IrGeP (Pmn21), (010) surface, 10.8 Å film / HISS / surface energy per unit area: 2.58 J/m2
Cu4Sn3Bi (Pmm2, No. 25), Sn-site Sb (site 3 of 3), 8.33% Sb doping / r²SCAN / a-axis length: 4.197 Å / length of lattice vector b: 5.065 Å / c: 7.296 Å / average distance from the dopant site to its 6 nearest neighbors: 2.685 Å / relative variation of the volume per atom: 0.210 %
HfO2 (Pca21), Sn substituting for Hf, 1 in 8 / vdW-DF-C09 (remark: doubtful: it includes the strain energy of another functional's geometry) / substitution energy: 6.58 eV
V4Rh4Co (I4/mmm) / MACE-MPA-0 (machine-learned potential) / bulk modulus B_0: 197 GPa
Mg2Ga(10-10) surface (R32, No. 155), 7.7-Å-thick slab / HSE (remark: doubtful: it includes the strain energy of another functional's geometry) / surface energy per unit area: 0.68 J/m2
MnGa (R-3m) / SevenNet-0 (machine-learned potential) / formation energy per atom: -0.12 eV/atom
Rh2CoAl4 (P4/mmm, No. 123), neutral Ar interstitial, pure-element reservoirs, 28-atom supercell / AM05 (remark: doubtful: it includes the strain energy of another functional's geometry) / formation energy E_f: 4.99 eV
Pd4AuIn3 (P4/mmm) / optB88-vdW / density of states within about 0.4 eV of the Fermi energy: 0.364 states/eV per atom
K4ICl3 (Pm-3m, No. 221) / GGA-PBEsol / bulk modulus B_0: 16 GPa
ScTi3 (Pmmn), neutral Ti vacancy (site 1 of 2), 32-atom cell / r²SCAN / average outward displacement of the defect's nearest neighbors: 0.017 Å / max. displacement of host atoms: 0.108 Å
ThOsSi3(100) surface (I4mm, No. 107), 6.3-Å-thick slab / GGA-PBEsol / surface energy per unit area: 1.73 J/m2
V2MoMn (Pmma, No. 51) / PET-OMat-S (machine-learned potential) / formation energy per atom: -0.17 eV/atom
K2SrZn2S4(010) surface (C2/m, No. 12), 4.0-Å-thick slab / r2SCAN+D3(BJ)-ATM / VBM depth below vacuum: 4.67 eV
Ti2Rh2AsP (P-4m2) / r²SCAN / atomic volume: 16.2 A^3/atom
MnAu2Sn6 (Immm), (001) surface, 14.3 Å film / PBEsol+DMFT / maximum PM-phase persistent d-shell moment: 2.539 μB / highest instantaneous on-site magnetic moment of the d electrons: 2.910 μB
Ag3AlGa2S6 (P31m, No. 157) / r²SCAN / computed band-gap energy: 1.45 eV